H loss from cyclo[C(CH3)CH2CH2CH2CH]* to the surface, giving cyclo[C(CH3)CH2CH2CHCH]* + H*, on Ir(211) was studied in rev-vdW-DF2, where its C-H bond length in the transition state (breaking bond) equals 1.46 Å, its transition-state imaginary-mode wavenumber with immobile slab atoms, sign dropped equals 715 cm^-1, its Bader charge on the adsorbate in the transition state (net) equals 0.03 e and its ΔZPE‡ (forward) equals -0.10 eV.
Within rev-vdW-DF2, CH2CCH* → CHCCH* + H* on Ru(10-11) is found to have a C-H bond length in the transition state (breaking bond) of 1.57 Å, a transition-state imaginary-mode wavenumber with immobile slab atoms, sign dropped of 897 cm^-1, a Bader charge on the adsorbate in the transition state (net) of -0.75 e and a ΔZPE‡ (forward) of -0.13 eV.
Within rev-vdW-DF2, the reaction CH3CH(CH3)NCH2* → CH3CH(CH3)NCH* + H* on Al/Co-terminated CoAl(110) is found to have a C-H bond length in the transition state (breaking bond) of 1.50 Å, a transition-state imaginary-mode wavenumber with immobile slab atoms, sign dropped of 630 cm^-1 and a Bader charge on the adsorbate in the transition state (net) of -0.99 e.
the reaction Rh(acac)(cod)* + O* → Rh(cyclo[CCH2CH2CHCHCH2CH2CH])(acac)* + OH* on Rh(211) (acac: acetylacetonate, cod: 1,5-cyclooctadiene) was studied in rev-vdW-DF2, where its C-H bond length in the transition state (breaking bond) equals 1.29 Å, its H–O distance in the transition state, forming bond equals 1.41 Å, its transition-state imaginary-mode wavenumber with immobile slab atoms, sign dropped equals 1336 cm^-1, its Bader charge on the adsorbate in the transition state (net) equals -0.69 e and its ΔZPE‡ (forward) equals -0.13 eV.
the surface reaction CH3NCH2_ads → CH3NCH_ads + H_ads on NiAl(110), Al/Ni termination was studied in rev-vdW-DF2, where its C-H bond length in the transition state (breaking bond) equals 1.61 Å, its transition-state imaginary-mode wavenumber with immobile slab atoms, sign dropped equals 753 cm^-1, its Bader charge on the adsorbate in the transition state (net) equals -1.16 e and its ΔZPE‡ (forward) equals -0.14 eV.
the surface reaction CH3N(a) → CH2N(a) + H(a) on the Si termination of TiSi(210) (unit cell axes b < c < a) was studied in rev-vdW-DF2, where its C-H bond length in the transition state (breaking bond) equals 1.82 Å, its transition-state imaginary-mode wavenumber with immobile slab atoms, sign dropped equals 824 cm^-1, its Bader charge on the adsorbate in the transition state (net) equals -1.53 e and its ΔZPE‡ (forward) equals -0.15 eV.
CHCHC* → CHCC* + H* on the N-terminated ε-TaN(10-11) surface was studied in rev-vdW-DF2 (remark: a much lower path may exist), where its C-H bond length in the transition state (breaking bond) equals 1.70 Å, its transition-state imaginary-mode wavenumber with immobile slab atoms, sign dropped equals 609 cm^-1, its Bader charge on the adsorbate in the transition state (net) equals -1.60 e and its ΔZPE‡ (forward) equals -0.17 eV.
Within rev-vdW-DF2, the conversion of surface-bound cyclo[CH2CH2CH2CH2CH] to surface-bound cyclo[CH2CH2CH2CHCH] and one hydrogen adatom on the scandium/silicon-terminated (010) face of ScSi (cell edges c < a < b) (remark: the program warned about an electronic state) is found to have a C-H bond length in the transition state (breaking bond) of 1.72 Å, a transition-state imaginary-mode wavenumber with immobile slab atoms, sign dropped of 502 cm^-1, a Bader charge on the adsorbate in the transition state (net) of -0.72 e and a ΔZPE‡ (forward) of -0.16 eV.